DFT results

Within DFT (r2SCAN), Cr₂BiGdO₆ (Pmn2₁) (remark: the magnetic order is undecided) is found to have a net magnetic moment μ of 0.00 Bohr magnetons per atom.
Within r²SCAN+rVV10, NdKO₂ (P6₃/mmc) (remark: 4f moments left out) is found to have a net magnetic moment μ of 0.00 Bohr magnetons per atom.